First-principles data

Formula; Space group; Case; Functional; Calculated electronic band gap [eV]
hexagonal RbZnP; P6₃/mmc; lattice parameters set to KZnP values; r²SCAN; 1.23
tetragonal AgZnVO₄; I-4; +1.6% (100) biaxial strain; GGA-PBEsol; 2.02